Computed values

We ran DFT-r2SCAN on an O atom (bonded to 3 In; 2.91 Å from the defect) at an O vacancy with one H 2.2 Å away (charge -1; as H on metal; the missing O was bonded to 3 In and 1 Ga; the metals nearest to the vacant site are Ga at 1.6 Å, In at 2.2 Å, In at 2.5 Å, In at 2.5 Å and Ga at 3.4 Å) in a-In–Ga–Zn–O with cation ratio In:Ga:Zn = 2:1:2 (remark: not checked against measurements; a learned potential made the glass; it may ionize in a larger cell; metals trap two of the electrons, and in HSE06 such forms are almost never as stable as charge +1; without the cell's charged background, about 0.2 eV higher per unit of positive charge; with the core hole its sign may differ) and found that its initial-state O 1s core-level binding energy shift relative to the O average in the defect-free film is -0.31 eV and its initial-state oxygen 1s core-electron binding energy minus that of the same atom without the defect is -0.15 eV.
When the removal of one surface atom as GaF3(g) on GaN(10-10), with one F on each top Ga and one H on each top N, after replacing 3.0 N per nm² by 3 F each (0.99 nm² cell) is calculated with RPBE//r2SCAN+rVV10 (remark: not checked against measurements; a rebuilt layer, which a real surface needn't reach; an upper bound), the removal energy at the easiest site found, with any ligands taken from the surface is 0.72 eV.
When Pd substituting for In in cubic ordered In0.25Al0.75As in P-43m (ordered alloy) is calculated with r2SCAN with HSE06 band edges (remark: less sure for a partly filled d or f shell), the E(+1/0) - E_VBM is 0.41 eV, the E_CBM - E(+1/0) is 1.74 eV, the E(0/−1) - E_VBM is 0.95 eV, the E_CBM - E(0/−1) is 1.20 eV, the E(−1/−2) - E_VBM is 1.66 eV and the E_CBM - E(−1/−2) is 0.49 eV.
When perovskite KTaO3:Na (2 Na_K per 8 f.u.) (single SQS, zero stress, space group P4/mmm, pseudocubic axes a ≤ b ≤ c) is calculated with r2SCAN+rVV10 (remark: this method missed its lab check; its symmetry isn't settled; its force constants are noisier than usual; the soft mode is very sensitive to the pseudopotentials), the soft TO mode frequency for E ∥ a is 52 cm^-1, the soft TO mode frequency for E ∥ b is 52 cm^-1, the soft-mode frequency along the c axis is -9 cm^-1, the soft-mode dielectric strength normalised to the sum over all polar phonons (E ∥ a) is 0.80, the soft-mode dielectric strength normalised to the sum over all polar phonons (E ∥ b) is 0.80 and the soft-mode dielectric strength normalised to the sum over all polar phonons (E ∥ c) is 1.